| formula | system | method | remark | energy relative to AbA BccB stacking [meV per unit cell] | interlayer distance between facing atomic planes [Å] |
|---|---|---|---|---|---|
| a parallel bilayer of GaS on H-MoTe2 in AbA CaaC stacking | sites lettered from the bottom, anions in capitals, strained to a common lattice | rev-vdW-DF2 | not checked against measurements; sensitive to the choice of valence shells | 12.89 | 3.350 |